Within r²SCAN, ZrTiPt (Imma) is found to have an electronic DOS at the Fermi energy of 0.68 per eV per atom. Within r²SCAN, Ti2Ag (I4/mmm) is found to have an electronic DOS at the Fermi energy of 0.54 per eV per atom. MnRhAs2 (P-3m1) was studied in r²SCAN, where its electronic DOS at the Fermi energy equals 0.34 per eV per atom. LaAg2Zn3 (Cmcm) was studied in r²SCAN, where its electronic DOS at the Fermi energy equals 0.54 per eV per atom. CrRh3Pt2 (Cmmm) was studied in r²SCAN, where its electronic DOS at the Fermi energy equals 1.19 per eV per atom. NaAgRhF6 (P4_2nm) was studied in r²SCAN, where its electronic DOS at the Fermi energy equals 0.34 per eV per atom. Within r²SCAN, Sc2TiIr3 (P4/mmm) is found to have an electronic DOS at the Fermi energy of 0.42 per eV per atom. Within r²SCAN, Zr5In3Se (P6_3/mcm) is found to have an electronic DOS at the Fermi energy of 0.61 per eV per atom. TaNb2VTe8 (R3m) was studied in r2SCAN+rVV10, where its electronic DOS at the Fermi energy equals 0.39 per eV per atom. Ca4PdPt (C2/c) was studied in r²SCAN, where its electronic DOS at the Fermi energy equals 0.43 per eV per atom. Hf4AuPN2 (P-6m2) was studied in r²SCAN, where its electronic DOS at the Fermi energy equals 0.27 per eV per atom. Sc3Pt4Zn4 (Immm) was studied in r²SCAN, where its electronic DOS at the Fermi energy equals 0.41 per eV per atom. Sr8InBi5 (I-4) was studied in r2SCAN+rVV10, where its electronic DOS at the Fermi energy equals 0.32 per eV per atom. Hf2Al (P6_3/mmc) was studied in r²SCAN, where its electronic DOS at the Fermi energy equals 0.77 per eV per atom. Within r²SCAN, Sr2MgRh4P3 (P-4m2) is found to have an electronic DOS at the Fermi energy of 0.41 per eV per atom. Zr3Cu4Si2 (P-62m) was studied in r²SCAN, where its electronic DOS at the Fermi energy equals 0.37 per eV per atom. Within r²SCAN, Ta2Au (P42/mnm) is found to have an electronic DOS at the Fermi energy of 0.79 per eV per atom. Ti5Sn3 (P6_3/mcm) was studied in r²SCAN, where its electronic DOS at the Fermi energy equals 0.67 per eV per atom. Within r²SCAN, AcMg2Ag (Cmcm) is found to have an electronic DOS at the Fermi energy of 0.56 per eV per atom. Within r²SCAN, Y2Rh5AgB2 (P4/mbm) is found to have an electronic DOS at the Fermi energy of 0.44 per eV per atom. La2FeZnC (P4/mmm) was studied in r²SCAN, where its electronic DOS at the Fermi energy equals 0.68 per eV per atom. Ca3P (Pnma) was studied in r2SCAN+rVV10, where its electronic DOS at the Fermi energy equals 0.27 per eV per atom. Within r²SCAN, Nb2V3Mo (R-3m) is found to have an electronic DOS at the Fermi energy of 0.50 per eV per atom. HfNbSb (Pnma) was studied in r²SCAN, where its electronic DOS at the Fermi energy equals 0.45 per eV per atom.